DFT results

monoclinic HfO2(-111) hydroxylated to 2.3 bridged and 2.3 terminal OH groups/nm², surface O atom (bonded to H and Hf, and to Mg of the adsorbate; accepting an H bond from O; 0.2 Å above the adsorbate-free surface's top heavy atom) beside intact adsorbed MgCp2, coverage 0.76 × 10¹⁴ cm⁻² by PBEsol ΔSCF on r2SCAN+rVV10 geometries (remark: its lab check passed, but had no case like this; partly dissociated, with a bond stretched by over 18%) => O 1s binding energy (referenced to the vacuum level of the adsorbate-free surface, calibrated to one measured line) 536.71 eV, ΔEB(O 1s) relative to the substrate line 1.36 eV